Computed values

At the LC-ωPBE-D3(BJ)/SMD//B3LYP-D4 level, the aqueous cleavage of the Ga-O bond of Ga(OH)2(H2O)-OSn(OH)3 (a cluster model of an oxide of In, Ga, Zn or Sn, such as IGZO or ITO) by acid hydrolysis with H3O⁺ (3 further explicit waters, etchant at 1 mol/L, hydrolysis) (remark: this method missed its lab check; includes the metal's uptake of water; the metal may hold too few waters; forms with a further bridge, which can be much lower, were left out) shows a relative free energy of the transition state with respect to the separated reactants, Ga-O scission and H transfer at 25 °C of -21.2 kJ mol⁻¹ and a relative free energy of the product complex (PC) at 25 °C, with the sum of the isolated reactants set to zero of -55.2 kJ mol⁻¹.
At the ωB97M-V/C-PCM//B3LYP-D4 level, the oxidative attack of aqueous H2O2, together with HCl, on the Si–Ge bond of the SiGe model cluster Si(GeH3)3-GeH3 (concerted oxidation pathway, 3 extra explicit waters, 1 mol L⁻¹ pre-associated etchant) (remark: this method missed its lab check; probably too high, as this functional overestimates saddles with a long O-O bond) shows a GTS − G_reactants (separated reactants) for forming Si-O and Ge-O, breaking Si-Ge and O-O and transferring 2 H, at 25 °C of 156.7 kJ mol⁻¹.
According to r2SCAN-D4/SMD//B3LYP-D4, acid hydrolysis of the Ta–O bond in the Ta2O5 cluster model TaO(OH)2-OTaO(OH)2 by aqueous H3O⁺ (explicit solvation by 6 extra waters, 1 molar etchant, hydrolytic mechanism) (remark: this method missed its lab check; includes the metal's uptake of water; the metal may hold too few waters; forms with a further bridge, which can be much lower, were left out) has a transition-state Gibbs energy with respect to the separated reactants (Ta–O scission, 25 °C) of -51.0 kJ mol⁻¹ and a relative free energy of the product complex (PC) at 25 °C, with the sum of the isolated reactants set to zero of -87.2 kJ mol⁻¹.